DFT (r2SCAN) predicts that a (100) slab of Ir₂BaAs₂ [No. 139] (6.1 Å thick layer) has a work function Φ of 3.90 eV.
rVV10 predicts that ordered Pd₃Te₀.₅Se₃.₅ [No. 8] has a DOS within ~0.4 eV of EF of 0.480 states/eV per atom and a mixing energy relative to Pd₃Te₄ and Pd₃Se₄ in the R-3m structure of 4.304 meV/atom.
SevenNet-l3i5 (machine-learned potential) predicts that TiSr₂O₃F₂ [No. 129] has a mean atomic volume of 14.5 Å3/atom.
DFT (r2SCAN) predicts that a (001) slab of Cd₃O₂Cl₂ [No. 14] (14.9 Å thick layer) has an ionization potential of 6.33 eV.
DFT-LDA gives a neutral N vacancy (site 3 of 5) in InGaN2 [Amm2] (32-atom cell, from the pure elements) (remark: doubtful: it includes the strain energy of another functional's geometry) an energy of formation of 1.98 eV.
DFT (r2SCAN) gives a (100) slab of Pd₂NpGe₂ [No. 139] (4.1 Å thick layer) a DOS within ~0.2 eV of EF of 0.645 states/eV per atom, a spin polarisation near the Fermi level of 7.61 % and a largest single-site spin moment (m_max) of 3.980 μ_B.
MACE-MPA-0 (machine-learned potential) gives Au₂ZnMgRb₂Te₄ [No. 21] an isotropic shear modulus μ (Hill approximation) of 5.04 GPa, a VRH Young's modulus of 13.66 GPa, a frequency of the highest optical mode at Γ in the computed cell of 231.4 cm-1, a mixing energy relative to RbMgAuTe₂ and RbZnAuTe₂ in the Cmme structure of -2.340 meV/atom, a Poisson's ratio (Voigt–Reuss–Hill average) of 0.355 and a speed of sound (longitudinal, polycrystalline) of 2.030 km s⁻¹.
hybrid DFT (HSE06) predicts that the (101) surface of NbPt3Al2 [P4/mmm] (8.2 Å film) has a work function Φ of 4.44 eV.
r2SCAN+D3(BJ) gives a neutral Mg vacancy (next to 8 Mg, 2 Sc and 2 Zr) in Mg3ScZr2 [C2/m] (36-atom cell, from the pure elements) an energy of formation of 1.68 eV.
DFT (r2SCAN) predicts that BaPtZn [P63/mmc] has a mean atomic volume of 26.1 Å3/atom.
PBEsol+DMFT gives a S_O center (next to 2 Ir and 1 Ni) in NiIrO₄ [No. 109] (site fraction 1/16) a largest lasting magnetic moment of any d shell in the paramagnetic regime of 1.254 μ_B and a largest instantaneous d-shell moment m_inst of 1.577 μ_B.
PBEsol+DMFT gives a Hf_Ti center in In₂Cu₄MnTi [No. 123] (site fraction 1/4) a largest lasting magnetic moment of any d shell in the paramagnetic regime of 3.584 μ_B and a largest instantaneous d-shell moment m_inst of 3.704 μ_B.
DFT (PBEsol) gives GaAl₃Cu₄O₈ [No. 12] a mixing energy relative to CuAlO₂ and CuGaO₂ in the P63/mmc structure of 6.447 meV/atom.
hybrid DFT (HSE06) predicts that a (001) slab of Au₃Y [No. 59] (5.1 Å thick layer) (remark: doubtful: it includes the strain energy of another functional's geometry) has a specific surface energy of 0.80 J m⁻².
hybrid DFT (HSE06) gives MgSc4PtCu2 [R-3m] a calculated bandgap of 0.00 eV.
DFT (r2SCAN) gives In2Ga3P5 [C2] an a-axis length of 12.54 Å, a b lattice parameter of 5.636 Å and a lattice parameter c of 8.876 Å.
r2SCAN+SOC gives a (010) slab of Y₆C₂NTe₃ [No. 12] (16.9 Å thick layer) (remark: doubtful: it includes the strain energy of another functional's geometry) a specific surface energy of 1.21 J m⁻².
hybrid DFT (HSE06) predicts that a (10-10) slab of AlZnPd₄Zr₂ [No. 164] (7.4 Å thick layer) has a calculated bandgap of 0.00 eV.
HISS gives a (11-20) slab of Ta₃HfC₂As₂ [No. 156] (5.0 Å thick layer) a work function Φ of 4.31 eV.
hybrid DFT (HSE06) gives Ni₅RhCo₅ [No. 1] a calculated bandgap of 0.00 eV.
DFT (PBEsol) predicts that a (100) slab of Rb₄OBr₂ [No. 139] (8.1 Å thick layer) has a specific surface energy of 0.16 J m⁻².
hybrid DFT (HSE06) gives a (010) slab of Al₂Ca₃Si₂ [No. 71] (11.1 Å thick layer) a calculated bandgap of 0.00 eV.
hybrid DFT (HSE06) gives a Hf_Sc center (next to 2 In and 10 Sc) in InSc₇ [No. 225] (site fraction 1/28) a ΔE_sub of 0.28 eV.
HISS predicts that Fe₂Ba₂OSe₂F₂ [No. 139] has a largest single-site spin moment (m_max) of 3.523 μ_B.
r2SCAN-L predicts that Ti₂HfMg₃N₆ [No. 12] (remark: doubtful) has an electron band mass of 0.46 m_0.
HSE06+D3 gives a freestanding sheet of CdI2-type CaI₂ [No. 164] (2-layer-thick film) a nearest-neighbor distance averaged over all atoms of 3.145 Å, a separation of the outermost nuclei along the surface normal of 10.62 Å and a mean interlayer distance of 7.103 Å.
DFT (PBEsol) predicts that K2MgSnTe4 [I-42m] has an electron band mass of 0.32 m_0.
WC gives KNaLi2Ti2Cr2Se8 [C2/m] a DOS within ~0.4 eV of EF of 0.390 states/eV per atom, a spin polarisation near the Fermi level of 90.86 % and a largest single-site spin moment (m_max) of 3.362 μ_B.
rVV10 predicts that ordered In₀.₅Al₀.₅Cl₃ [No. 5] has an electron band mass of 0.69 m_0.
HSE06+D3(BJ) gives TiZrHfTe₆ [No. 8] a calculated bandgap of 0.00 eV.
DFT (PBEsol) gives a Va_Ti[0] center in VTi₂Hf₂N₅ [No. 166] (40-atom cell, μi = μi(pure element)) (remark: doubtful) an energy of formation of 3.24 eV.
HSEsol gives Cu₄RhTi [No. 216] a DOS within ~0.4 eV of EF of 0.517 states/eV per atom.